Calculated properties

crystal & theory & remark & lg(k$_{des}$/s⁻¹) at T = 200 °C & lg(k$_{des}$/s⁻¹) at T = 300 °C & lg(k$_{des}$/s⁻¹) at T = 400 °C \\
\hline
MoOCl$_2$ on Mo(321) & detailed balance with unit sticking on r2SCAN+rVV10//rev-vdW-DF2 & the same calculation in rev-vdW-DF2 missed its lab check on binding energies; some starts fell apart, so it may be short-lived & -50.3 & -38.3 & -29.8 \\